Simulation summary

crystal & symmetry & system & method & remark & result \\
\hline
ZrSiO$_{4}$ & I4$_{1}$/amd & (V$_{\mathrm{O}}$ + H$_{\mathrm{i}}$) complex, charge -2, spin 1/2, about C1 symmetry, nucleus: O with 1 Si at 1.72 Å and 2 Zr at 2.11 to 2.23 Å, 3.81 Å from the atom with the most spin & DD-PBE0 on HSE06 geometries & the sign means little, as η is near 1 & quadrupole coupling eQVzz/h of ¹⁷O -2.73 MHz \\
O vacancy near the interface of amorphous HfO$_{2}$ on monolayer WSe$_{2}$ & - & z = 3.2 Å into a-HfO$_{2}$ (z = 0 at interface 1), bonding neighbors: 3 Hf & TASK & one site in one model; shallow levels aren't counted; a nearby site is lower; a lower state of another sort isn't counted; the defect moves or rebonds away from this site; a lower structure may be missing & stable charge across the gap of monolayer WSe2 2 e \\
gaseous TiF2(NMe2) & - & name: (dimethylamido)difluorotitanium & G0W0@ωB97X-D3(BJ)//ωB97X-D3(BJ) & not checked against measurements & binding energy of occupied level 7 (counted from the highest, with levels of like energy grouped) 14.6 eV; binding energy of occupied level 8 (counted from the highest, with levels of like energy grouped) 15.3 eV; binding energy of occupied level 9 (counted from the highest, with levels of like energy grouped) 15.7 eV; binding energy of occupied level 10 (counted from the highest, with levels of like energy grouped) 16.0 eV; binding energy of occupied level 11 (counted from the highest, with levels of like energy grouped) 16.4 eV; binding energy of occupied level 12 (counted from the highest, with levels of like energy grouped) 20.5 eV \\
bare r-SnO$_{2}$(110) (r = rutile) & - & ligand transfer O* + NbF5 → O-NbF4* + F*, which hands F to a top Sn atom (originally bonded to 5 O), cell area 1.29 nm² & ωB97M-V//r2SCAN+rVV10 & not checked against measurements; sensitive to the slab's thickness; the ligand ends on another atom; the saddle may be that of another motion & activation barrier (from the adsorbed state) 0.26 eV; transition-state energy (relative to the separated reactants) -2.37 eV; reverse barrier 0.75 eV; overall barrier (largest rise from any state to a later one) 0.26 eV \\
Ti$_{2}$AlC (titanium aluminum carbide) & P6$_{3}$/mmc & vacancy-assisted niobium migration, replacing aluminum, with an aluminum-site vacancy as its partner & r2SCAN meta-GGA & not checked against measurements & solute-vacancy binding energy (positive if they attract) 0.07 eV \\
α-Al2O3 & R-3c & Be on Al's site, charge -1, C3 symmetry & PBEsol at r2SCAN's lattice & - & mean distance from Be to 3 O neighbours (for the defect's Be) 1.648 Å \\
reaction CN* → C* + N* on Al/Co-terminated CoAl(110) precovered with 4.4 N per nm² & - & A = 0.91 nm² & harmonic transition-state theory on RPBE//rev-vdW-DF2 & the surface itself rearranges & log10 of the forward rate constant in s⁻¹ (200 °C) -8.4; log10 of the forward rate constant in s⁻¹ (300 °C) -4.7; log10 of the forward rate constant in s⁻¹ (400 °C) -2.0 \\
solid Ir(C12H15Si)(cod) (C12H15Si has SMILES C[Si](C)(C)[c-]1ccc2ccccc21) & - & molecular crystal, space group Pbca, 8 formula units per primitive cell, hypothetical packing copied from the Co analogue & PBE0-D4//rev-vdW-DF2 & the same calculation in rev-vdW-DF2 missed its lab check on differences between like compounds & static sublimation energy (no vibrations) 116.5 kJ/mol; sublimation enthalpy at 298 K (estimated as the static energy minus 2RT) 111.5 kJ/mol; D4 dispersion part of the static sublimation energy 137.2 kJ/mol \\
GaN (gallium nitride) & - & (S$_{\mathrm{N}}$ + V$_{\mathrm{Ga}}$) complex, most stable geometry for each charge state & HSE06 hybrid DFT & not checked against measurements & change in formation energy at a hydrostatic volume change of -1.5% (charge -1, Fermi level at the valence band top) 166 meV; change in formation energy at a hydrostatic volume change of +1.5% (charge -1, Fermi level at the valence band top) -179 meV; change in formation energy at -2% biaxial strain in the (001) plane (charge -1, Fermi level at the valence band top) 147 meV; change in formation energy at +2% biaxial strain in the (001) plane (charge -1, Fermi level at the valence band top) -417 meV; change in formation energy at -1% strain under uniaxial stress along [100] in the most favourable orientation (charge -1, Fermi level at the valence band top) -34 meV; change in formation energy at +1% strain under uniaxial stress along [100] in the most favourable orientation (charge -1, Fermi level at the valence band top) -96 meV \\
α-cristobalite SiO2(101) with 4.9 Cl per nm² & - & etch step (*O)3SiCl + HF(g) + NH3(g) → (*O)2SiClF + *OH + NH3(g) (HF breaking the Si-O back bond, with NH3 as the proton's relay), 1.63 nm² cell & HSE06-D3(BJ)//r2SCAN+rVV10 & r2SCAN+rVV10 missed its lab check on barriers & activation barrier (from the adsorbed state) 0.76 eV; transition-state energy (relative to the separated reactants) -0.15 eV; reverse barrier (from the adsorbed products) 0.22 eV \\
Ru(EtCp)2 adsorbed on Ge(100)-(2×1), with one OH and one H on each dimer, and every OH on the same side of the row & - & molecularly adsorbed at 0.78 per nm² & rev-vdW-DF2//r2SCAN+rVV10 & not checked against measurements & adsorption energy (negative if bound) -0.75 eV \\
3C-SiC & F-43m & C on Si's site next to N on C's site, in its lowest form at each charge & r2SCAN meta-GGA & not checked against measurements & relaxation volume (charge +1, Fermi level at the valence band top) -8.8 Å³; relaxation volume (charge +1, Fermi level at the conduction band bottom) -9.2 Å³; slope of the formation energy with tensile biaxial strain in the (001) plane (charge +1, Fermi level at the valence band top) 168 meV/%; slope of the formation energy with tensile strain under uniaxial stress along [110] (charge +1, Fermi level at the valence band top, minimum over orientations) 15 meV/%; slope of the formation energy with tensile strain under uniaxial stress along [110] (charge +1, Fermi level at the valence band top, maximum over orientations) 163 meV/% \\